DFT results

With PET-OMAD-S (machine-learned potential), we obtain for CdZn2S2Se (space group R3m) an E_f of -0.68 eV per atom.

With HSE06, we obtain for IrMn (space group P4/mmm) an E_f of -0.23 eV per atom.

With r²SCAN, we obtain for CaAgTeF (space group P4/nmm) an E_f of -2.08 eV per atom.

Calculations on Ga4Al3PAs6 (space group R3m) with r2SCAN-L (remark: doubtful: it includes the strain energy of another functional's geometry) yield an E_f of -0.51 eV per atom.

With MACE-MPA-0 (machine-learned potential), we obtain for MgZn4S4Te (space group I-4m2) an E_f of -0.83 eV per atom.

With LDA, we obtain for Hf3TaP4 (space group P3m1) (remark: doubtful: it includes the strain energy of another functional's geometry) an E_f of -1.22 eV per atom.

Calculations on Ga2Al2N3P (space group R3m) with LDA (remark: doubtful: it includes the strain energy of another functional's geometry) yield an E_f of -1.00 eV per atom.

Calculations on GaLuO3 (space group Cmcm) with PBEsol yield an E_f of -2.76 eV per atom.

Calculations on C5H8BrIN2OS (space group P-1) with rVV10 yield an E_f of -0.34 eV per atom.

Calculations on HfMo3S6Te2 (space group P3m1) with rMS-RPBEl (remark: doubtful: it includes the strain energy of another functional's geometry) yield an E_f of -0.69 eV per atom.

With WC, we obtain for CdHg3S2TeSe (space group Imm2) (ordered, space group Imm2, 100% unlike pairs) (remark: doubtful: it includes the strain energy of another functional's geometry) an E_f of -0.33 eV per atom.

Calculations on LuRhIn5 (space group P4/mmm) with MS1 (remark: doubtful: it includes the strain energy of another functional's geometry) yield an E_f of -0.45 eV per atom.

Calculations on Si2H2Cl4 (space group P21/c) with rVV10 yield an E_f of -0.86 eV per atom.

With SCAN, we obtain for Zr3Ti5Si8 (space group Pm) (remark: doubtful: it includes the strain energy of another functional's geometry) an E_f of -0.82 eV per atom.

Calculations on Sc3Co2Al4 (space group P-6) (spins ferromagnetic) with optB86b-vdW (remark: doubtful: it includes the strain energy of another functional's geometry) yield an E_f of -0.54 eV per atom.

Calculations on Mg4CdZnS6 (space group P2/m) with optB88-vdW (remark: doubtful: it includes the strain energy of another functional's geometry) yield an E_f of -1.31 eV per atom.